Calculations on the C_Si–H complex near the interface between SiO2 and the polar faces of 4H-SiC (d = 3.8 Å into 4H-SiC, interface 2: SiO2/C-face 4H-SiC(000-1)) with r2SCAN (remark: one site in one model; not checked against measurements) yield a H trapping energy relative to the H interstitial 7.0 Å into 4H-SiC (positive = bound), EF = EC of 4H-SiC of 1.15 eV.